First-principles data

Fe2AgIn3 (P4/mmm) | HSE (remark: doubtful: it relaxed to a cell whose proportions differ from the given one's by over 8%) | net magnetic moment 0.9 μB per atom